Simulation summary

Q: What does r2SCAN+D4 give for ZnGa<sub>2</sub>SeS<sub>3</sub> (Cm)?
A: The ΔE<sub>mix</sub> vs. I-42m ZnGa<sub>2</sub>Se<sub>4</sub> and I-42m ZnGa<sub>2</sub>S<sub>4</sub> is 4.348 meV/atom.